Simulation summary

With rev-vdW-DF2, we obtain for the In_Mo defect 5.2 Å below the Mo(111) surface a height of In above the clean surface's top atoms of -5.08 Å, a displacement of In from the lattice site of 0.12 Å, a distance from In to the nearest Mo of 2.76 Å, a Bader charge of In of -0.10 e and a largest displacement of a host atom of 0.15 Å.
Calculations on an In atom (with a share of the trapped electrons; neighbours O at 2.10, 2.15 and 2.17 Å; nearest metal In at 2.78 Å; 1.88 Å from the defect) at an O vacancy holding one H (charge -1; as H on metal; the missing O was bonded to 3 In; nearest metals In at 1.7 Å, In at 1.9 Å, In at 2.2 Å, In at 3.3 Å and In at 3.7 Å) in amorphous In-Zn-O with In:Zn = 2:1 with LAK on r2SCAN geometries (remark: such values missed their lab check, which had only other elements; a learned potential made the glass; it may ionize in a larger cell; metals trap two of the electrons, and in HSE06 such forms are almost never as stable as charge +1) yield a quadrupole coupling C_Q of ¹¹⁵In of -306 MHz and a field-gradient asymmetry η of 0.38.
Calculations on a surface Al atom (bonded to 3 O, and to Cl of the adsorbate; 0.1 Å below the adsorbate-free surface's top heavy atom) beside reacted SiMe3Cl (split into C3H9Si (on O) and Cl (on Al)) on clean amorphous Al₂O₃ (surface coverage 0.90 nm⁻²) with r2SCAN+rVV10 (remark: one small patch, and a learned potential made the glass; other products may be lower) yield a shortest bond length Al-O of 1.72 Å, a longest bond length Al-O of 1.83 Å and a bond length Al-Cl (to the adsorbate) of 2.14 Å.
With HSE06 + one-dimensional multiphonon theory, we obtain for a nearest-neighbor As_Si–V_Si pair in 4H-SiC (hk configuration on the Si sublattice, M = 3 μB (q = 0) and 2 μB (q = -1), metastable geometry in the -1 charge state) (remark: the same atoms are lower as another defect; the spin is unsure; other routes probably dominate; such values missed their lab check badly, and real capture can be far faster) a direct multiphonon capture cross-section at 300 K (electron capture at charge 0) of 1.5e-21 cm², a direct multiphonon capture cross-section at 150 K (electron capture at charge 0) of 1.5e-21 cm², a direct multiphonon capture cross-section at 450 K (electron capture at charge 0) of 2.3e-21 cm², a direct multiphonon capture coefficient at 300 K (electron capture at charge 0) of 3e-14 cm³/s, an activation energy of the capture cross-section near 300 K (electron capture at charge 0) of 0.01 eV and a direct multiphonon capture cross-section at 300 K (hole capture at charge -1) of 4.7e-23 cm².
With r2SCAN with a full core hole, we obtain for an O atom (neighbours Zn at 1.93 Å (which has 4 O), Zn at 1.94 Å (4 O), Zn at 2.01 Å (5 O), Zn at 2.18 Å (5 O)) in amorphous In-Zn oxide (In:Zn = 1:5) (defect-free, quenched sample 2, 1 eV broadening, energy scale calibrated to ZnO's measured peak) (remark: such values missed their lab check; a learned potential made the glass) an onset of the O K-edge absorption (where the cross-section reaches 0.25 Mb) of 531.94 eV, a centroid of the O K-edge absorption (over 528 to 548 eV) of 538.48 eV, a peak energy of the O K-edge absorption (1st of 3 peaks) of 534.0 eV, a peak energy of the O K-edge absorption (2nd of 3 peaks) of 536.2 eV and a peak energy of the O K-edge absorption (3rd of 3 peaks) of 543.4 eV.
With B2GP-PLYP-D3(BJ)//ωB97X-D3(BJ), we obtain for the gas-phase dissociation NiF(iPr-amd) → NiF + iPr-amd (iPr-amd: N,N'-diisopropylacetamidinato) (remark: not checked against measurements) a bond dissociation energy at 0 K of 3.68 eV.
With r2SCAN meta-GGA, we obtain for a freestanding NW (wire axis ∥ [110], D = 0.78 nm) of TaN (Fm3̄m, #225) (14 atoms/cell, cell formula Ta₇N₇) (remark: magnetic here, unlike the bulk, perhaps spuriously) a largest atomic magnetic moment of 0.41 μB, a lowest atomic magnetic moment (negative if opposed to the largest) of -0.02 μB and a net sum of the atomic magnetic moments (per 14-atom cell) of 0.86 μB.
With r2SCAN meta-GGA, we obtain for a nearest-neighbor C_O–C_O pair in HfZrO₄ (Pc, #7) (polar orthorhombic phase, Hf and Zr in alternate (001) planes, charge +4, at a 4-fold site of O, C1 symmetry, local vibrational mode: the 4th highest of 4) (remark: the structure may be metastable in r2SCAN; may lie within the host's longitudinal optical band) a share of the mode's kinetic energy (on one of the defect's two C) of 0.54, a share of the mode's kinetic energy (on a nearby O) of 0.10, a share of the mode's kinetic energy (on an O 1.36 Å from the defect's C) of 0.09, a share of the mode's kinetic energy (on an O 1.37 Å from the defect's C) of 0.07 and a share of the mode's kinetic energy (on an O 2.63 Å from the defect's C) of 0.03.
With DFT (PBEsol), we obtain for perovskite CaTiO3 with 4 Sr for Ca and 4 Zr for Ti in 8 formula units (one quasi-random cell, stress-free) (remark: not checked against measurements; the perovskite cell's tilts and polarity may come from its cation order) an energy relative to 0.5 perovskite CaTiO3 + 0.5 perovskite SrZrO3 of 114.1 meV per formula unit.
Calculations on a nearest-neighbor Mn_Ga–Hᵢ pair in wurtzite GaN (charge 0, spin 5/2, about C3v symmetry, nucleus: Mn with 1 H at 1.90 Å and 4 N at 2.00 to 2.46 Å, part of the defect and with the most spin) with DD-PBE0 on HSE06 geometries yield a net spin on the atom (in its Voronoi cell) of 4.364 electrons.
Calculations on a single Ne atom on free-standing single-layer 1H-MoTe₂ with a monovacancy in the upper Te plane (physisorbed at its equilibrium site on the upper side) with r2SCAN+rVV10 yield a height above the sheet's mid-plane of 3.81 Å, a lateral distance from the defect's centre of 0.02 Å, a Bader charge of Ne of -0.03 e, a shortest distance from the guest Ne to the sheet's Te of 3.88 Å, a largest displacement of an atom of the sheet of 0.01 Å and a net spin moment of 0.00 μB.
With PBEsol on r2SCAN geometries, we obtain for an In_Zr center in ZrN (Fm3̄m, #225) (remark: not checked against measurements) a solution energy (against bulk In and bulk Zr) of 5.34 eV.
Calculations on the gas-phase dissociative ionization e⁻ + In(NH2)(NHtBu)2 → In(NHtBu)2⁺ + NH2 + 2 e⁻ with r2SCAN-D4//ωB97X-D3(BJ) (remark: not checked against measurements) yield a thermochemical threshold energy at 0 K of 8.74 eV.
With transition-state theory with Eckart tunneling on r2SCAN-D4//ωB97X-D3(BJ), we obtain for the gas-phase redistribution reaction SiH₂Br₂ + SiH₄ → 2 SiH₃Br (remark: not checked against measurements) a log10 of the rate constant in cm³ molecule⁻¹ s⁻¹ (100 °C, high-pressure limit) of -35.6, a log10 of the rate constant in cm³ molecule⁻¹ s⁻¹ (200 °C, high-pressure limit) of -30.8, a log10 of the rate constant in cm³ molecule⁻¹ s⁻¹ (300 °C, high-pressure limit) of -27.5 and a log10 of the rate constant in cm³ molecule⁻¹ s⁻¹ (400 °C, high-pressure limit) of -25.3.
Calculations on the band of the Hf-N stretch of NH2 bonded to Hf (one mode per cell) at the reacting site before the step N-HfCl2(NH2)* + NH3 → N-HfCl(NH2)2* + HCl (earlier: HfCl4 binds at N-H and loses Cl as HCl, then NH3 replaces the grafted group's Cl with NH2, releasing HCl) on (0001)-oriented β-Si₃N₄ with 6.0 NH₂ and 6.0 NH surface species per nm² (1.5 nm² surface cell) with rev-vdW-DF2 (remark: not checked against measurements; less sure, as it couples to atoms that were held) yield an infrared intensity (per cell, field normal to the surface) of 1.4 km/mol.
With optB88-vdW on rev-vdW-DF2 geometries, we obtain for an ordered monolayer of the alkyne C6H10 (R-C≡CH → RCC* + ½ H2, R = butyl) on bare Ir(111) surface (grafting density 5.24 molecules/nm², 1 per simulation cell) (remark: not checked against measurements; noisy by about 0.05 eV) a work function of the uncoated surface of 5.77 eV.
With rev-vdW-DF2//r2SCAN+rVV10, we obtain for the reaction CH3* + H* → CH4(g) (recombinative desorption) at the two atoms of the upper terrace's last dimer (Si-CH3 and Si-H) on rebonded SB-stepped Si(001)-2×1 surface (otherwise bare) (4.73 nm² supercell) (remark: r2SCAN+rVV10 missed its lab check on barriers; its electronic state is in doubt; the steps were kept buckled, though a level form with spins is lower in some methods) a reverse barrier (from the adsorbed products) of 1.16 eV.
Calculations on an F atom (in F5W; bonded to W, and to Al of the surface; one of 3 alike) of the adsorbed product of the step WF6 → WF5* + F* on clean Al(111) surface (surface coverage 0.91 nm⁻²) with r2SCAN on r2SCAN+rVV10 geometries (remark: the product may have lower forms) yield a Bader charge of F (ground state) of -0.81 e, a Bader charge of F (with the core hole, counting its charge) of -0.09 e, an adsorbate's gain of Bader electrons with the core hole (which overstates the charge transfer) of 0.65 and a range of the initial-state F 1s shifts over the like atoms (highest less lowest) of 0.40 eV.
With r2SCAN meta-GGA, we obtain for Cd dissolved in TiSi₂ (Fddd, #70) (chemical potentials bounded by the elemental phases or spontaneous vacancy formation, competing compounds not considered) (remark: not checked against measurements) an equilibrium activation energy of diffusion as an interstitial, from its most stable site (Ti-rich) of 3.79 eV and an equilibrium activation energy of diffusion as an interstitial, from its most stable site (Si-rich) of 2.99 eV.
Calculations on InGaZnO₄ (R3m) containing 1.4×10²¹ cm⁻³ of Mn_Ga defects (11.1% of Ga sites) (crystalline, Ga and Zn in distinct layers, ordered neutral dopants, lattice constants fixed at pristine r2SCAN values, SOC neglected) with LAK on r2SCAN geometries (remark: not checked against measurements; one dopant per cell can't show mixed charge states) yield a number of free carriers per dopant in the host's bands of 0.00.
Calculations on an Y_Zn center in ZnInGaO₄ (R3m, #160) (ordered host, 1×10²⁰ defects per cm³ in charge state +1, excluding free-carrier scattering) with PBEsol (partly with r2SCAN force constants) + T-matrix and Boltzmann transport (remark: the same calculation in r2SCAN missed its lab check on dopants that give free carriers; the defect's scattering is probably a little low; the real, disordered material conducts heat much less well) yield a mean phonon-defect scattering rate from the force-constant change alone (0.5 THz) of 0.053 ns⁻¹, a mean phonon-defect scattering rate from the force-constant change alone (1 THz) of 0.87 ns⁻¹ and a mean phonon-defect scattering rate from the force-constant change alone (1.5 THz) of 6.8 ns⁻¹.
With r2SCAN-D4/SMD//B3LYP-D4, we obtain for aqueous Si-N scission with HF₂⁻ as the etching species (SiF₃-NHBH₂ cluster for SiBN) (3 added explicit waters, c(etchant) = 1 mol/L, along the associative path) (remark: this method missed its lab check; no saddle was found, so a constrained structure stands in for it) a Gibbs energy of the first transition state relative to the separated reactants (Si-F forms, 25 °C) of 21.9 kJ/mol.
With HSE06 ΔSCF on r2SCAN geometries, we obtain for a nearest-neighbor Ag_Cd–Cl_Te pair in zinc-blende CdTe (F4̄3m, #216) (charge 0, atom: Ag with 3 Te at 2.71 Å, part of the defect) (remark: such values missed their lab check, which had only other elements) a core-level Ag 3d binding-energy shift (relative to Ag on Cd's site at charge -1) of 0.57 eV.
With rev-vdW-DF2, we obtain for TaCl₅ on clean Pd(111) (adsorbed as the whole molecule, 0.95 per square nanometre) a shortest bond from adsorbate Ta to surface Pd of 2.62 Å.